Simulation summary

r2SCAN+rVV10//rev-vdW-DF2 run on N2O adsorbed on a Rh(111) slab already carrying 2.5 Me-amd per nm², 1.57 nm² cell, Me-amd: N,N'-dimethylacetamidinate (remark: the same calculation in rev-vdW-DF2 missed its lab check on clean surfaces; the slab's lower magnetic state isn't used) finished: adsorption energy (negative if bound) = -1.09 eV
vdW-DF2 run on pyridine adsorbed on bare WC(0001), ending in W, coverage 1.14 per nm², intact (remark: the same calculation in r2SCAN+rVV10 missed its lab check) finished: adsorption energy (negative if bound) = -1.10 eV
RPBE//rev-vdW-DF2 run on CO2 on Al/Ru-terminated RuAl(110) (remark: the same calculation in rev-vdW-DF2 missed its lab check) finished: adsorption energy (negative if bound) = 0.13 eV, formation energy (against H2O(g), CH4(g) and H2(g)) = 2.15 eV
rev-vdW-DF2 run on TaBr5(ads) on TaSi2(10-12) (Si-term., 6.5 CH3/nm² preadsorbed), 1.53 nm² cell (remark: this method missed its lab check on clean surfaces; the surface itself rearranges) finished: adsorption energy (negative if bound) = -0.72 eV